Simulation summary

Crystal, System, Method, Remark, Result
"Cu2O(100) model of the Cu native oxide, with 5.6 bridging OH sites per nm²", "reaction Ru(EtCp)2 → C14H17Ru* + H* (by C-H scission, and then H2O leaves to the gas; Ru(EtCp)2 = bis(ethylcyclopentadienyl)ruthenium) at a full inhibitor layer of bis(dimethylamino)dimethylsilane (bound by SiMe2(NMe2)2 + H* → SiC4H12N* + C2H7N; 1.4 per nm²), 1.43 nm² slab cell, gas phase at 10 Pa", transition-state theory on r2SCAN+rVV10, not checked against measurements; with estimated vibrations, "log10(net TOF / s⁻¹) at 150 °C, without competing reactions -10.3; log10(net TOF / s⁻¹) at 250 °C, without competing reactions -8.1; log10(net TOF / s⁻¹) at 350 °C, without competing reactions -6.9"
bare W(110), "reaction BuSH → SBu* + H* (by S-H scission; BuSH = butanethiol), 1.13 nm² cell, gas at 10 Pa", transition-state theory on r2SCAN+rVV10, this method missed its lab check on sticking probabilities; an upper limit; no saddle was found, "log10(net TOF / s⁻¹) at 150 °C, without competing reactions 4.4; log10(net TOF / s⁻¹) at 250 °C, without competing reactions 4.4; log10(net TOF / s⁻¹) at 350 °C, without competing reactions 4.3; log10(net TOF / s⁻¹) at 450 °C, without competing reactions 4.3"
non-crystalline HfO2 with 6.7 surface OH groups per square nanometer, "reaction Ru(chd)(CO)3 → Ru(chd)(CO)2* + CO (Ru(chd)(CO)3 = tricarbonyl(1,3-cyclohexadiene)ruthenium), 1.19 nm² slab cell, gas phase at 10 Pa", transition-state theory on rev-vdW-DF2//r2SCAN+rVV10, this method missed its lab check on sticking probabilities; one patch of a glass that a learned potential made, "log10(net TOF / s⁻¹) at 150 °C, without competing reactions -9.1; log10(net TOF / s⁻¹) at 250 °C, without competing reactions -7.6; log10(net TOF / s⁻¹) at 350 °C, without competing reactions -6.5; log10(net TOF / s⁻¹) at 450 °C, without competing reactions -5.7"
"hydroxylated (-111) surface of monoclinic ZrO2, with 4.5 bridging OH groups per nm²", "reaction C2H3O2* + H2O → AcOH + OH* at a full inhibitor layer of acetic acid (bound by AcOH + OH* → C2H3O2* + H2O; 4.5 per nm²), 1.33 nm² slab cell, gas phase at 10 Pa", transition-state theory on ωB97M-V//r2SCAN+rVV10, r2SCAN+rVV10 missed its lab check on layers' densities and losses; a higher saddle may lie on the way; the loss may only thin the layer; the saddle may be that of another motion, "log10(net TOF / s⁻¹) at 150 °C, without competing reactions -9.4; log10(net TOF / s⁻¹) at 250 °C, without competing reactions -4.9; log10(net TOF / s⁻¹) at 350 °C, without competing reactions -3.0; log10(net TOF / s⁻¹) at 450 °C, without competing reactions -1.8"
"amorphous SiO2 with a methylated surface, used as a model of SiOCH, having 2.8 Si-CH3 and 1.4 OH per square nanometer", "reaction O-H* + HfCp2Cl2 → O-Hf(C5H5)2Cl* + HCl (HfCp2Cl2 = dichlorobis(cyclopentadienyl)hafnium), 1.45 nm² slab cell, gas phase at 10 Pa", transition-state theory on r2SCAN+rVV10, this method missed its lab check on sticking probabilities; one patch of a glass that a learned potential made; the slab may have a lower form, "log10(net TOF / s⁻¹) at 150 °C, without competing reactions 0.2; log10(net TOF / s⁻¹) at 250 °C, without competing reactions -0.3; log10(net TOF / s⁻¹) at 350 °C, without competing reactions -0.7; log10(net TOF / s⁻¹) at 450 °C, without competing reactions -1.0"
Ru(0001) (clean surface), "reaction C4H10O3P* + H2O → BuPO3H2 + OH* at a full inhibitor layer of butylphosphonic acid (bound by BuPO3H2 → PC4H10O3* + ½ H2; 5.7 per nm²), 1.57 nm² slab cell, gas phase at 10 Pa", transition-state theory on r2SCAN+rVV10, this method missed its lab check on layers' densities and losses; a higher saddle may lie on the way; a lower path may exist; includes a rearrangement of the surface; other bonds change too, "log10(net TOF / s⁻¹) at 150 °C, without competing reactions -13.1; log10(net TOF / s⁻¹) at 250 °C, without competing reactions -10.6; log10(net TOF / s⁻¹) at 350 °C, without competing reactions -8.9; log10(net TOF / s⁻¹) at 450 °C, without competing reactions -7.6"
non-crystalline Al2O3 with 7.2 surface OH groups per square nanometer, "reaction [C5H7O2]* + Mo(CO)6 → [C5H7O2]Mo(CO)5* + CO at a full inhibitor layer of acetylacetone (enol) (bound by Hacac + OH* → C5H7O2* + H2O; 3.6 per nm²), less one molecule per cell,, 1.11 nm² slab cell, gas phase at 10 Pa", transition-state theory on optB88-vdW//r2SCAN+rVV10, not checked against measurements; one patch of a glass that a learned potential made; the slab has a lower form; with estimated vibrations, "log10(net TOF / s⁻¹) at 150 °C, without competing reactions -7.4; log10(net TOF / s⁻¹) at 250 °C, without competing reactions -5.8; log10(net TOF / s⁻¹) at 350 °C, without competing reactions -4.7"
bare TiN(100) slab, "reaction Mo(cht)(CO)3 → Mo(cht)(CO)2* + CO* (Mo(cht)(CO)3 = tricarbonyl(cycloheptatriene)molybdenum), 1.16 nm² slab cell, gas phase at 10 Pa", transition-state theory on r2SCAN+rVV10, "this method missed its lab check on sticking probabilities; the adsorbed molecule has a nearly broken bond; the product can fall back, so it assumes a further step that takes 1 s", "log10(net TOF / s⁻¹) at 150 °C, without competing reactions -2.6; log10(net TOF / s⁻¹) at 250 °C, without competing reactions 0.3; log10(net TOF / s⁻¹) at 350 °C, without competing reactions 2.1; log10(net TOF / s⁻¹) at 450 °C, without competing reactions 2.4"
non-crystalline Ta2O5 with 4.7 surface OH groups per square nanometer, "reaction O-[C3H9Si]* + MoCl5 → O-MoCl4* + [C3H9Si]Cl at a full inhibitor layer of (dimethylamino)trimethylsilane (bound by SiMe3(NMe2) + H* → SiC3H9* + C2H7N; 3.9 per nm²), 1.27 nm² slab cell, gas phase at 10 Pa", transition-state theory on HSE06-D3(BJ)//r2SCAN+rVV10, not checked against measurements; a higher saddle may lie on the way; an unconfirmed saddle; one patch of a glass that a learned potential made; other bonds change too; the slab has a lower form; with estimated vibrations, "log10(net TOF / s⁻¹) at 250 °C, without competing reactions -21.3; log10(net TOF / s⁻¹) at 400 °C, without competing reactions -16.5; log10(net TOF / s⁻¹) at 550 °C, without competing reactions -13.5"
amorphous Si3N4 with surface densities of 4.3 NH2 and 4.3 NH per nm², "reaction N-[C3H7Cl2Si]* + Ru(EtCp)2 → N-Ru(EtCp)* + [C3H7Cl2Si]EtCp (Ru(EtCp)2 = bis(ethylcyclopentadienyl)ruthenium) at a full inhibitor layer of trichloro(propyl)silane (bound by Si(nPr)Cl3 + H* → SiC3H7Cl2* + HCl; 2.6 per nm²), less one molecule per cell,, 1.16 nm² slab cell, gas phase at 10 Pa", transition-state theory on ωB97M-V//r2SCAN+rVV10, "not checked against measurements; a spectator ligand has slipped on or left its metal; from a constrained structure, not a true saddle; its edge-sharing tetrahedra may be unusually reactive; one patch of a glass that a learned potential made; the separated products may be too high; the slab has a lower form; with estimated vibrations", "log10(net TOF / s⁻¹) at 150 °C, without competing reactions -40.7; log10(net TOF / s⁻¹) at 250 °C, without competing reactions -33.2; log10(net TOF / s⁻¹) at 350 °C, without competing reactions -28.1"
H/Si(100)-(2×1) at one H per dimer atom, "reaction Si-H* + SiH4 → Si-SiH3* + H2, 1.18 nm² slab cell, gas phase at 10 Pa", transition-state theory on optB88-vdW//r2SCAN+rVV10, r2SCAN+rVV10 missed its lab check on sticking probabilities; with estimated vibrations, "log10(net TOF / s⁻¹) at 150 °C, without competing reactions -25.3; log10(net TOF / s⁻¹) at 250 °C, without competing reactions -20.1; log10(net TOF / s⁻¹) at 350 °C, without competing reactions -16.5; log10(net TOF / s⁻¹) at 450 °C, without competing reactions -13.9"
Cu(111) (clean surface), "reaction RuO4 → RuO3* + O* at a full inhibitor layer of 1-hexyne (bound by BuCCH → C6H9* + ½ H2; 6.1 per nm²), 1.48 nm² slab cell, gas phase at 10 Pa", transition-state theory on optB88-vdW//r2SCAN+rVV10, "not checked against measurements; each molecule is taken to wait as the bound ion; from a constrained structure, not a true saddle; the adsorbed precursor is ionized, so this holds only at about one per cell; the inhibitors move aside, over an unknown barrier; the rate leaves out the wait in a deeper state, so may be far too fast; the top may be a constrained point on the way into the layer; with estimated vibrations", "log10(net TOF / s⁻¹) at 150 °C, without competing reactions -5.1; log10(net TOF / s⁻¹) at 250 °C, without competing reactions -3.7; log10(net TOF / s⁻¹) at 350 °C, without competing reactions -3.1"
non-crystalline InGaZnO4 with 6.9 surface OH groups per square nanometer, "reaction [C6H6N]* + Hf(NMe2)4 → NMe2* + [C6H6N]Hf(NMe2)3 (Hf(NMe2)4 = tetrakis(dimethylamido)hafnium) at a full inhibitor layer of aniline (bound by aniline + OH* → C6H6N* + H2O; 4.3 per nm²), less one molecule per cell,, 1.16 nm² slab cell, gas phase at 10 Pa", transition-state theory on r2SCAN+rVV10, "not checked against measurements; may be too low, as electrons probably enter the slab's coarsely sampled conduction band; one patch of a glass that a learned potential made; the slab has a lower form; with estimated vibrations", "log10(net TOF / s⁻¹) at 150 °C, without competing reactions -26.6; log10(net TOF / s⁻¹) at 250 °C, without competing reactions -22.8; log10(net TOF / s⁻¹) at 350 °C, without competing reactions -20.1"
clean (001) surface of C54-TiSi2, "reaction [C6H6N]* + MoCl5 → Cl* + [C6H6N]MoCl4 at a full inhibitor layer of aniline (bound by aniline → C6H6N* + H*; 4.5 per nm²), 1.57 nm² slab cell, gas phase at 10 Pa", transition-state theory on r2SCAN+rVV10, "not checked against measurements; from a constrained structure, not a true saddle; the adsorbed precursor is ionized, so this holds only at about one per cell; the slab has a lower form; with estimated vibrations", "log10(net TOF / s⁻¹) at 250 °C, without competing reactions -9.2; log10(net TOF / s⁻¹) at 400 °C, without competing reactions -7.2; log10(net TOF / s⁻¹) at 550 °C, without competing reactions -6.0"
Mo(110) (clean surface), "reaction Mo(CO)6 → Mo(CO)5* + CO*, 1.12 nm² slab cell, gas phase at 10 Pa", transition-state theory on optB88-vdW//r2SCAN+rVV10, r2SCAN+rVV10 missed its lab check on sticking probabilities; a higher saddle may lie on the way; the adsorbed molecule has a nearly broken bond, "log10(net TOF / s⁻¹) at 150 °C, without competing reactions 4.2; log10(net TOF / s⁻¹) at 250 °C, without competing reactions 4.1; log10(net TOF / s⁻¹) at 350 °C, without competing reactions 4.1; log10(net TOF / s⁻¹) at 450 °C, without competing reactions 3.9"